trigonal Ca3Be4Zn2As6 (P-3m1), gap: HSE06, wavelength: 589, thickness: 500
functional: an independent-particle absorption spectrum (r²SCAN+rVV10, shifted to HSE06's gap)
calculated absorption onset relative to the band gap: 1.39 eV
n at 589 nm: 3.43
birefringence (λ = 589 nm): 0.164

hexagonal Zr5CuSb3 (P63/mcm), (11-20) slab
functional: r²SCAN
surface energy per unit area: 1.48 J/m^2

Be3HCO3(OH) (Pm)
functional: r²SCAN
V/N: 7.7 A^3/atom

tetragonal Hf2GaSb3 (P-4m2)
functional: r²SCAN
volumetric mass density: 9.91 g/cc
decomposition energy ΔE_d (compound minus competing phases): -18 meV atom⁻¹
cohesive energy: 4.38 eV/atom
density of states at the Fermi level: 0.34 per eV per atom

orthorhombic CdInBr3 (Pnma)
functional: r²SCAN+rVV10
E_f: -0.93 eV/atom

SrAl2Te4 (I422)
functional: r²SCAN+rVV10
volumetric mass density: 4.68 g/cc
decomposition energy ΔE_d (compound minus competing phases): 14 meV atom⁻¹
cohesive energy: 3.76 eV/atom

vacancy-ordered double perovskite Cs2TiCl6
functional: r²SCAN+rVV10
magnetic moment: 0.00 μB per atom

tetragonal Li2EuSiS4 (I-42m)
functional: r²SCAN
volumetric mass density: 3.34 g/cc
decomposition energy ΔE_d (compound minus competing phases): -24 meV atom⁻¹
cohesive energy: 4.28 eV/atom

rhombohedral BAs (R3m), Be dopant on a B site
functional: a hydrogen-like model (on r²SCAN's band mass)
E_A − E_V: 0.06 eV
deepest defect energy level (above the VBM or below the CBM, whichever is closer): 0.06 eV

rhombohedral RbKI (R3m)
functional: vdW-DF-cx
E_f: -0.94 eV/atom

rhombohedral BaZr(BO3)2 (R-3)
functional: r²SCAN
magnetic moment: 0.00 μB per atom

HO–Si–NH–Si(O)–OCH3 dimer configuration (strain = −2%)
functional: PBE
ionization energy: 3.51 eV

trigonal K2BaTe2 (P-3m1)
functional: r²SCAN+rVV10
bulk modulus B: 21 GPa
shear modulus: 9 GPa
E-modulus: 24 GPa

ATO-type AlPO4 at 312 K and 3.5 bar
functional: PBE-D3(BJ)
ΔE vs. quartz: 8.06 kJ/mol per T

tetragonal ZrIr5Al2 (P4/mmm), (111) slab
functional: r²SCAN
surface energy per unit area: 2.77 J/m^2

HfO2: polar orthorhombic HfO2 with 1 N added and 3 O removed, in charge state −1, structure 8e328f
functional: r²SCAN
energy relative to the initial configuration: -0.37 eV